First-principles data

We ran PBEsol on HSE06 geometries on the complex formed by fluorine replacing oxygen and carbon replacing oxygen in monoclinic ZrO2 (charge 0, spin 1/2, on the O site with 4 Zr at a mean 2.21 Å and the O site with 3 Zr at a mean 2.09 Å, about C1 symmetry, nucleus: Zr with 5 O at 2.03 to 2.30 Å, 1 C at 2.20 Å and 1 F at 2.35 Å, 2.2 Å from the atom with the most spin) (remark: this charge is never the stable one; the isotropic part lacks core polarization) and found that its Zr-91 spin-dipolar hyperfine constant A_dip (A∥ = A_iso + 2A_dip) is -6.22 MHz.